DFT results

Calculations on a free-standing (0001) film of 7 cation layers cut from wurtzite (P63mc) AlN (2×2 cell, with 3 × (OH⁻ added on the positive face and H⁺ added on the negative face), doped with 1 Y for Al per 33 Å² cell, dopants in the outermost cation layer at the polarization's negative face) with r2SCAN+rVV10 (remark: not checked against measurements; includes a lasting rearrangement of the host) yield an average effective coordination number (ECN) of yttrium atoms of 2.9, an average bond length around yttrium of 2.107 angstrom, an average atoms-in-molecules (AIM) charge on yttrium of 1.88 e and a mean Δ(bond vector) far from dopants of 0.00 angstrom.